1. ScAgZrSe4 (Imma), neutral vacancy on the scandium sublattice (V_Sc), 28-atom supercell, elemental reference states: HSE06 (remark: doubtful: it includes the strain energy of another functional's geometry) formation energy 8.08 eV
2. HfTiC2 (Pmmn): PBEsol volume 11.2 A^3/atom
3. MoCu5 (P4/mmm): HSE12s N(E) within ~0.2 eV of EF 0.423 states/eV per atom
4. W8Ge2GaSi13 (Cm), intermediate defect pair: rev-vdW-DF2 (remark: doubtful: it includes the strain energy of another functional's geometry) pair interaction energy E_int (negative values indicate attraction) 0.232 eV
5. LaRuIrP2 (P4/nmm), (100) surface, 6.3 Å film: HSE06 theoretical Eg 0.00 eV
6. RbAlO2(1 1 0) slab (I-42d), t_film = 7.9 Å: WC electron affinity 1.45 eV
7. wurtzite AlAs (P63mc), (11-20) surface, 14.0 Å film: HSE06@PBE VBM depth below vacuum 5.74 eV [lab value: AlAs (F-43m): ionisation energy 6 eV]
8. NaOsO3(1 0 0) slab (Pnma), t_film = 8.0 Å: MACE-MPA-0 (machine-learned potential) specific surface energy 1.02 J m-2
9. TlGaF6 (R-3), substitutional aluminum on the gallium site (Al_Ga), substituted fraction x = 1/4: HSE06 theoretical maximum gap around the Fermi energy 5.005 eV, theoretical energy separation between the highest filled and lowest empty states 5.005 eV
10. Ga3Al3P2As4 (Pm): HSE06 theoretical maximum gap around the Fermi energy 1.930 eV, theoretical energy separation between the highest filled and lowest empty states 1.930 eV
11. GaAl4P4As (Imm2), (100) surface, 3.9 Å film: r²SCAN+D3(BJ) VBM depth below vacuum 6.15 eV
12. YPd4Zn8 (C2/m), neutral vacancy on the zinc sublattice (V_Zn) (12-fold site), calculated in a cell of 26 atoms: PBEsol N(E) within ~0.4 eV of EF 0.454 states/eV per atom
13. ScSbSe2Te (P1), Br substituting for Te (next to 2 Sb and 1 Sc), 1 in 6: PET-OMat-S+D3(BJ) (machine-learned potential) substitution energy E_sub -0.48 eV
14. Si2Se, neutral silicon-on-selenium antisite (Si_Se) in a sheet, calculated in a cell of 24 atoms: HSE06 VBM depth below vacuum 5.42 eV
15. NaScBi2O6 (R3), substitutional tellurium on the bismuth site (Te_Bi) (site 1 of 2), substituted fraction x = 1/8: revTPSS (remark: doubtful: it includes the strain energy of another functional's geometry) substitution energy E_sub -0.62 eV
16. YPt2In (P2_1/m): MS-B86bl (remark: doubtful: it includes the strain energy of another functional's geometry) E_form -0.94 eV atom⁻¹
17. NiCu2Al(11-20) slab (R3m), t_film = 5.2 Å: PBEsol specific surface energy 1.75 J m-2
18. CsRbCdNiF6 (F-43m): B1WC (remark: not the ground state) net magnetization 0.20 μB per atom
19. NbV2 (Fd-3m), Mo substituting for Nb, 1 in 8: optB88-vdW (remark: doubtful: it includes the strain energy of another functional's geometry) substitution energy E_sub 0.04 eV
20. SrMgAgZn(11-20) slab (R3m), t_film = 9.3 Å: r²SCAN mean NN distance 2.841 Å, slab thickness between the outermost nuclei 7.183 Å, smallest interatomic separation 2.692 Å
21. TaPd6Cu5 (Cmmm), (010) surface, 17.6 Å film: r²SCAN+SOC vacuum work function 4.57 eV
22. Mg3Cu8Zn (Cm), substitutional silver on the copper site (Ag_Cu) (site 3 of 4), substituted fraction x = 1/24: PBEsol N(E) within ~0.4 eV of EF 0.371 states/eV per atom
23. Ge2SeTe(0 1 0) slab (Cm), t_film = 10.1 Å: vdW-DF3-opt2 (remark: doubtful: it includes the strain energy of another functional's geometry) specific surface energy 0.48 J m-2
24. CaPb2O2Cl2, substitutional tin on the lead site (Sn_Pb) in a sheet, substituted fraction x = 1/10: HSE06 (remark: doubtful) VBM depth below vacuum 6.42 eV